compound & symmetry & theory & result \\
\hline
Sr2ZnWO6 & P21/c & DFT-r2SCAN & EFG tensor eigenvalue Vzz for Sr -3.33 ×10²¹ V/m²; ηQ(Sr) 0.56; modulus of the strontium nuclear quadrupole coupling e²Qq/h 24.5 MHz; highest Sr NQR frequency 3.98 MHz; EFG tensor eigenvalue Vzz for Zn 0.34 ×10²¹ V/m²; ηQ(Zn) 0.18 \\
CaPd6Sn6 & Immm & DFT-r2SCAN & real part ε1 of the complex permittivity for 633 nm light -1.9; ε2 at 633 nm 21 \\
SrIr4P3 & P4/mmm & DFT-r2SCAN & CIELAB lightness 75; CIELAB a* (+ red, − green) 0.00; CIE b* 1; metric chroma C*ab 1 \\
SbF3 & Ama2 & r²SCAN+rVV10 & per-atom electron population of the occupied Sb(5s) states 1.7; occupied Sb 5s band center relative to the valence band maximum -4.84 eV; per-atom electron population of the occupied Sb(5p) states 1.1; occupied Sb 5p band center relative to the valence band maximum -3.71 eV; per-atom electron population of the occupied F(2p) states 5.6; occupied F 2p band center relative to the valence band maximum -3.38 eV \\
Mo2Pd6Ag & P-6m2 & DFT-r2SCAN & ratio of absorption cross-section to particle volume for a small sphere suspended in water at wavelengths of 400 to 700 nm 13 μm²/μm³; ratio of absorption cross-section to particle volume for a small sphere suspended in water at wavelengths of 700 to 1350 nm 3.9 μm²/μm³ \\
Cs3Bi2UTe6 & C2/m & r²SCAN+rVV10 & formation energy -0.91 eV atom⁻¹ \\
CeClF2 & Cmcm & r²SCAN+U & nearest-neighbour Ce–F distance 2.43 angstrom; nearest-neighbour Ce–Cl distance 2.88 angstrom \\
FePd6Sn & P4/mmm & DFT-r2SCAN & mean Bader atomic volume of iron 10.9 Å^3; mean Bader atomic volume of palladium 15.9 Å^3; mean Bader atomic volume of tin 15.4 Å^3 \\
Na2NpBr6 & P42/mnm & r²SCAN+U & mean Bader atomic volume of sodium 9.9 Å^3; mean Bader atomic volume of neptunium 19.6 Å^3; mean Bader atomic volume of bromine 43.2 Å^3 \\
C15H19NO & P-1 & r²SCAN+rVV10 & 44 component of the elastic stiffness tensor in Voigt notation 6.0 GPa; 55 component of the elastic stiffness tensor in Voigt notation 3.5 GPa; 66 component of the elastic stiffness tensor in Voigt notation 3.7 GPa; 14 component of the elastic stiffness tensor in Voigt notation -0.4 GPa; 15 component of the elastic stiffness tensor in Voigt notation -1.2 GPa; 16 component of the elastic stiffness tensor in Voigt notation -0.6 GPa \\
Fe2Ru3Ir7 & Fmmm & DFT-r2SCAN & DOS(EF) 0.83 per eV per atom \\
SrGeN2 & Pbca & DFT-r2SCAN & formation energy -0.70 eV atom⁻¹ \\
Sr4PbCl10 & I4/m & r²SCAN+rVV10 shifted to the HSE06 gap & E_onset (direct absorption, α = 1/μm) 5.86 eV; calculated blueshift of the absorption onset from the bandgap 0.14 eV; E_onset (direct absorption, α = 10/μm) 5.89 eV; direct-transition absorption coefficient α(589 nm) 0.00 per μm; ideal solar cell efficiency η (thickness L = 0.5 μm, direct absorption) 0.0 % \\
C3H6NO5PZn & P21/c & r²SCAN+rVV10 & energy above the convex hull 133 meV atom⁻¹; atomization energy per atom 4.61 eV atom⁻¹; theoretical density 2.35 g/cm3 \\
Sr3InGa3 & C2/m & DFT-r2SCAN & 44 component of the elastic stiffness tensor in Voigt notation 31.9 GPa; 55 component of the elastic stiffness tensor in Voigt notation 22.6 GPa; 66 component of the elastic stiffness tensor in Voigt notation 26.6 GPa; 15 component of the elastic stiffness tensor in Voigt notation -3.5 GPa; 25 component of the elastic stiffness tensor in Voigt notation 3.8 GPa; 35 component of the elastic stiffness tensor in Voigt notation -0.2 GPa \\
CaCrGe2O6 & P21/c & r²SCAN+U shifted to the HSE06 gap & calculated blueshift of the absorption onset from the bandgap 0.39 eV; E_onset (direct absorption, α = 10/μm) 5.64 eV; direct-transition absorption coefficient α(589 nm) 0.056 per μm; ideal solar cell efficiency η (thickness L = 0.5 μm, direct absorption) 12.2 % \\
Sc4Rh2Ir & R-3m & DFT-r2SCAN & ratio of absorption cross-section to particle volume for a small sphere suspended in water at wavelengths of 400 to 700 nm 19 μm²/μm³; ratio of absorption cross-section to particle volume for a small sphere suspended in water at wavelengths of 700 to 1350 nm 5.0 μm²/μm³ \\
YAgIn6 & Cmmm & DFT-r2SCAN & EFG tensor eigenvalue Vzz for Y 1.91 ×10²¹ V/m²; ηQ(Y) 0.80; EFG tensor eigenvalue Vzz for Ag 7.34 ×10²¹ V/m²; ηQ(Ag) 0.15 \\
C24H20N2O10 & P1 & r²SCAN+rVV10 & mean Bader atomic volume of carbon 9.2 Å^3; mean Bader atomic volume of hydrogen 4.8 Å^3; mean Bader atomic volume of oxygen 17.1 Å^3; mean Bader atomic volume of nitrogen 12.9 Å^3 \\
Tl2CrPu3O12 & C2/m & r²SCAN+U & nearest-neighbour Pu–O distance 1.86 angstrom; nearest-neighbour Cr–O distance 1.95 angstrom; nearest-neighbour Tl–O distance 2.91 angstrom \\
KTaVO5 & C2/c & r²SCAN+U & energy above the convex hull 67 meV atom⁻¹; theoretical density 5.18 g/cm3; formation energy E_f calculated with spin–orbit coupling (SOC) -2.748 eV atom⁻¹ \\
ZrPdSb & Pnma & DFT-r2SCAN & ratio of absorption cross-section to particle volume for a small sphere suspended in water at wavelengths of 400 to 700 nm 13 μm²/μm³; ratio of absorption cross-section to particle volume for a small sphere suspended in water at wavelengths of 700 to 1350 nm 5.2 μm²/μm³ \\
CaYIn2Te4 & P2/m & r²SCAN+rVV10 & 46 component of the elastic stiffness tensor in Voigt notation 11.5 GPa \\
Sc6In2O & Fm-3m & DFT-r2SCAN & average net Bader charge per Sc atom 1.15 e; average net Bader charge per In atom -2.43 e; average net Bader charge per O atom -1.61 e \\